[RPBE] Al substituting for Si at the (011) twin boundary in MnP-type NiSi, 1.51 solute atoms per nm² (remark: not checked against measurements; the solute's site lies off the boundary plane): minimum E_seg with respect to an equivalent bulk NiSi site (negative if bound) = 0.06 eV